Computed values

crystal	functional	Hirshfeld atomic charge of titanium in product 1 [e]	new C–H bond length in the second product [Å]	Mayer bond order of the second product's new carbon–hydrogen bond	Hirshfeld charge on C in the second product [e]
gas-phase abstraction Ti(CH3CH(CH3)O)4 + CH3 → Ti(CH3CH(CH3)O)3(CH3C(CH3)O) + CH4	ωB97X-D3(BJ)	0.59	1.10	1.00	-0.17